At the PET-MAD-S 1.6 (machine-learned potential) level, the (0001) surface of N2Zr3 [R-3c] (10.4 Å film) shows a surface formation energy of 2.57 J m-2.
At the DFT-PBE level, the (11-20) surface of CdGeN2 [R3m] (5.0 Å film) shows a surface formation energy of 0.75 J m-2.
According to PET-OMAD-S (machine-learned potential), the (111) surface of vacancy-ordered double perovskite Cl6Rb2Ti [Fm-3m] (11.8 Å film) has a surface formation energy of 0.06 J m-2.
According to r2SCAN+rVV10, the (11-20) surface of Ca2N [R-3m] (7.1 Å film) (remark: doubtful: it includes the strain energy of another functional's geometry) has a surface formation energy of 0.99 J m-2.
At the RPBE level, the (100) surface of ordered Ge0.5Si0.5O2 [P21] (13.2 Å film) (remark: doubtful: it includes the strain energy of another functional's geometry) shows a surface formation energy of 1.39 J m-2.
At the PET-OMAD-S (machine-learned potential) level, the (100) surface of θ-Al2O3 [C2/m] (17.2 Å film) shows a surface formation energy of 0.73 J m-2. Measurements on Al2O3 (phase not stated) find a mean surface energy of 0.905 J/m² (polycrystal).
At the DFT-PBEsol level, the (001) surface of rock-salt TiN [Fm-3m] (8.4 Å film) shows a surface formation energy of 1.57 J m-2.
At the DFT-PBE level, the (11-20) surface of ordered AlAs0.5Sb0.5 [R3m] (12.6 Å film) (remark: doubtful: it includes the strain energy of another functional's geometry) shows a surface formation energy of 0.55 J m-2.
According to DFT (LDA), the (110) surface of NbPt2 [Immm] (9.1 Å film) (remark: doubtful: it includes the strain energy of another functional's geometry) has a surface formation energy of 2.46 J m-2.
At the DFT-PBEsol level, the (11-20) surface of MoN2Ta [P3m1] (6.1 Å film) shows a surface formation energy of 1.40 J m-2.
According to WC, the (100) surface of ordered Sn0.5Ge0.5O2 [Cmmm] (12.9 Å film) has a surface formation energy of 1.16 J m-2.
At the DFT (LDA) level, the (100) surface of AgBeGaS3 [P-1] (4.9 Å film) shows a surface formation energy of 0.72 J m-2.